Computed values

Within PET-OMat-S (machine-learned potential), GeSi₄C₅ (Cm) is found to have a Voigt–Reuss–Hill shear modulus of 119.4 GPa, a Young's modulus (Voigt–Reuss–Hill average) of 291.7 GPa, a VRH Poisson's ratio of 0.222, a hardness (Vickers, empirical estimate) of 18.02 GPa, a vL (polycrystal) of 9.539 km/s and a transverse wave speed cT in a polycrystalline solid of 5.704 km/s.
Within GGA-PBE, RhCu₃ (Cmme) (under 2 GPa) is found to have a density of electronic states g(E) within roughly 0.2 eV on either side of the Fermi level of 0.732 states/eV per atom.